Calculated properties

Ta on Hf's site in HfO2 (space group Pca21) (net spin 0 μB at charge +1 and 1 μB at charge 0) was studied in HISS, where its mass-weighted atomic displacement between the relaxed +1 and 0 charge states equals 1.61 amu^½ Å and its largest single-atom relaxation between charge states +1 and 0 equals 0.11 Å.